Simulation summary

AlSb in No. 156, neutral Al vacancy defect, under -0.75% of biaxial strain in the (0001) plane, 36-atom cell
functional: DFT-PBEsol
remark: doubtful
total magnetic moment per cell: 0.127 Bohr magnetons
maximum local spin moment: 0.014 Bohr magnetons

MoSeTe in No. 187, Sb at the Te position, 1 in 8
functional: r2SCAN+rVV10
remark: doubtful: the moment doesn't fit the electron count, so bands are partly filled on this k-mesh
total magnetic moment per cell: 0.750 Bohr magnetons
maximum local spin moment: 0.102 Bohr magnetons

ScInN2 in No. 156, neutral Sc vacancy defect (site 2 of 3), 36-atom cell
functional: DFT (LDA)
remark: doubtful: the moment doesn't fit the electron count, so bands are partly filled on this k-mesh
total magnetic moment per cell: 1.422 Bohr magnetons
maximum local spin moment: 0.231 Bohr magnetons

Ba4GeBr4 in No. 215, S at the Br position (site 2 of 2), 6.25% S
functional: DFT-PBEsol
remark: doubtful
total magnetic moment per cell: 0.242 Bohr magnetons
maximum local spin moment: 0.025 Bohr magnetons

Mo2SeTe3 in No. 156, neutral Se vacancy defect, 24-atom cell
functional: DFT-HSE06
remark: doubtful
total magnetic moment per cell: 0.500 Bohr magnetons
maximum local spin moment: 0.207 Bohr magnetons

GaAl5N6 in No. 8, neutral interstitial H, 36-atom cell
functional: DFT-PBE
total magnetic moment per cell: 0.926 Bohr magnetons
maximum local spin moment: 0.080 Bohr magnetons

bcc Fe in Im-3m, neutral N interstitial, 32-atom cell
functional: DFT-PBEsol
remark: doubtful: two programs disagree under PBEsol
total magnetic moment per cell: 67.4 Bohr magnetons
maximum local spin moment: 2.228 Bohr magnetons

AsPN2F4 in No. 8, O at the N position (site 1 of 2), 1 in 6
functional: PBE+D3(BJ)
total magnetic moment per cell: 1 Bohr magnetons
maximum local spin moment: 0.237 Bohr magnetons

ilmenite-type LiNbO3 in No. 148, H at the O position, 1 in 24
functional: r2SCAN+D3(BJ)
total magnetic moment per cell: 1 Bohr magnetons
maximum local spin moment: 0.242 Bohr magnetons

wurtzite MgS in P63mc, neutral Mg vacancy, 36-atom cell
functional: DFT-r2SCAN
total magnetic moment per cell: 2 Bohr magnetons
maximum local spin moment: 0.296 Bohr magnetons

InGaSe2, neutral Ga vacancy defect in a sheet, 48-atom cell
functional: r2SCAN+D3(BJ)-ATM
remark: doubtful
total magnetic moment per cell: 1 Bohr magnetons

Mg4AsBr3Cl2 in No. 189, Cu at the Mg position (next to 2 As and 3 Br), 25% Cu
functional: DFT-r2SCAN
remark: doubtful
total magnetic moment per cell: 0.200 Bohr magnetons
maximum local spin moment: 0.058 Bohr magnetons

Bi3SbTe6, Mn substituting for Bi (site 1 of 3) in a sheet, 1 in 6
functional: DFT-r2SCAN
total magnetic moment per cell: 4 Bohr magnetons
maximum local spin moment: 4.101 Bohr magnetons

TiSiN2O in Cc, neutral N vacancy (next to 2 Si and 1 Ti), 30-atom cell
functional: DFT-PBEsol
total magnetic moment per cell: 1 Bohr magnetons
maximum local spin moment: 0.248 Bohr magnetons

B3N2P in No. 8, O at the N position (site 1 of 4), 1 in 12
functional: DFT (LDA)
total magnetic moment per cell: 1 Bohr magnetons
maximum local spin moment: 0.701 Bohr magnetons

Sc2InAlO6 in No. 146, Si at the Al position, 1 in 4
functional: DFT-PBEsol
remark: doubtful
total magnetic moment per cell: 0.230 Bohr magnetons
maximum local spin moment: 0.007 Bohr magnetons